Computed values

ScZrCoZn in P4mm, +3% shear strain between [001] and [100] | LDA | net spin moment 0.00 μ_B/atom
Pt3Au2 in P-3m1 | HISS | calculated band gap 0.00 eV
rhombohedral B7P3As2Sb2 in R3m, No. 160 | PET-OMat-S (machine-learned potential) | elastic stiffness constant C44 101.4 GPa | Poisson's ratio (Voigt–Reuss–Hill average) 0.167 | Vickers hardness (empirical model) 16.48 GPa | aggregate compressional wave velocity V_P 7.636 km/s | transverse wave speed c_T in a polycrystalline solid 4.830 km/s | θ_D from elastic constants 652.6 K
tetragonal TiCuAl2 in P4/mmm, No. 123 | OFR2 | formation enthalpy -0.40 eV/atom
orthorhombic MgSn2S3 in Immm, No. 71 | PET-OMAD-S (machine-learned potential) (remark: without LO-TO splitting) | ω_max(Γ) 243 cm-1
monoclinic Li2In2STe3 in C2, No. 5 | MACE-MPA-0 (machine-learned potential) | average volume per atom 30.7 Å^3/atom
tetragonal Co2GaAl in P4/mmm, No. 123 | GGA-PBEsol | formation enthalpy -0.49 eV/atom
monoclinic BaBeSnO4 in Cm, No. 8 | r²SCAN | formation enthalpy -2.42 eV/atom
monoclinic KNa3H2O2Cl2 in Pm, No. 6 | HSE | CBM effective mass 0.44 m₀
monoclinic K4Pt2S2TeSe in Cm, No. 8 | PET-OMAD-S (machine-learned potential) (remark: without LO-TO splitting) | ω_max(Γ) 305 cm-1
C40 CrSi2, under uniaxial strain of +1.5% in the [11-20] direction | MACE-MPA-0 (machine-learned potential) | lowest q = 0 optical phonon frequency ν_opt (minus sign if imaginary) 203.8 cm-1
orthorhombic Mo3Al in Immm, No. 71 | r²SCAN | ρ 8.507 g/cm³ | mean NN distance 2.654 angstrom | a-axis length 3.173 angstrom | cell parameter along the b axis 4.408 angstrom | unit-cell edge length c 8.788 angstrom | average distance from the Al site to its 14 nearest neighbors 2.896 angstrom; vs lab value: Mo3Al (Pm-3n): density 8.619 g/cm³ (X-ray)
tetragonal RbKCaH4 in I4mm, No. 107 | revTPSS | average volume per atom 20.5 Å^3/atom
In2Ga4AlSb7 in Imm2 | BEEF-vdW (remark: doubtful: it includes the strain energy of another functional's geometry) | formation enthalpy -0.12 eV/atom
hexagonal BaMg3Se4 in P63/mmc, No. 194 | MACE-MPA-0 (machine-learned potential) | elastic stiffness constant C44 32.55 GPa | Poisson's ratio (Voigt–Reuss–Hill average) 0.264 | aggregate compressional wave velocity V_P 4.556 km/s | transverse wave speed c_T in a polycrystalline solid 2.582 km/s | θ_D from elastic constants 294.7 K
Rb2NbSeBr3Cl2 in Fmm2 | r2SCAN+D3(BJ)-ATM (remark: doubtful) | CBM effective mass 1.70 m₀
tetragonal Zr2MoPd in P4/mmm, No. 123 | r²SCAN | ρ 8.624 g/cm³ | mean NN distance 2.871 angstrom | a-axis length 3.355 angstrom | unit-cell edge length c 6.584 angstrom | average distance from the Pd site to its 14 nearest neighbors 3.098 angstrom
tetragonal Ag2HgSiTe4 in I-42m, No. 121 | TASK | CBM effective mass 0.08 m₀
monoclinic Mg6Ga3Si2Ge in C2, No. 5, ε_biax = -2.4% in the (001) plane | BEEF-vdW | average volume per atom 19.3 Å^3/atom
monoclinic CdHgZn2Se4 in Cm, No. 8 | PET-OMat-S (machine-learned potential) | θ_D from elastic constants 203.4 K
hexagonal Cr3N in P6322, No. 182 | GAM (remark: without LO-TO splitting) | ω_max(Γ) 626 cm-1
MgLi2SnSSe3 in Cm | HSE | calculated band gap 2.59 eV
cubic Sr2ScRuO6 in Fm-3m, No. 225 | r²SCAN (remark: not the ground state) | lowest q = 0 optical phonon frequency ν_opt (minus sign if imaginary) -128.7 cm-1
hexagonal AuCu6Ge in P-6m2, No. 187 | GGA-PBEsol | lowest q = 0 optical phonon frequency ν_opt (minus sign if imaginary) 88.65 cm-1 | e-ph resistivity at 300 K (I ∥ ab) 11.65 uOhm cm | phonon-limited resistivity along the c axis at 300 K 7.165 uOhm cm | electron-phonon coupling constant λ 0.320 | mean free path l_e of conduction electrons at 300 K 12.43 nm
rhombohedral ZnMn4S2Te3 in R3m, No. 160 | PET-OMat-S (machine-learned potential) (remark: without LO-TO splitting) | ω_max(Γ) 289 cm-1
rhombohedral In3Al2PSb4 in R3m, No. 160 | GGA-PBEsol | formation enthalpy -0.10 eV/atom
triclinic Ag2AlGaSSe3 in P1, No. 1 | PET-OMAD-S (machine-learned potential) | Voigt–Reuss–Hill shear modulus 17.33 GPa | E_Hill 46.84 GPa | Poisson's ratio (Voigt–Reuss–Hill average) 0.352 | aggregate compressional wave velocity V_P 3.819 km/s | transverse wave speed c_T in a polycrystalline solid 1.826 km/s | θ_D from elastic constants 214.3 K
monoclinic BaCaCu2AsP in C2/m, No. 12 | r²SCAN | formation enthalpy -0.93 eV/atom
AgCuCdGeS4 in I-4 | HSE | average volume per atom 21.6 Å^3/atom
hexagonal Hf2Ta3NbN6 in P-6m2, No. 187 | PET-OMAD-S (machine-learned potential) | average volume per atom 10.7 Å^3/atom
rhombohedral Ca2Zn3Se5 in R3m, No. 160 | AM05 (remark: doubtful: it includes the strain energy of another functional's geometry) | formation enthalpy -1.02 eV/atom
cubic Ba2PSbO6 in Fm-3m, No. 225 | GAM | average volume per atom 13.7 Å^3/atom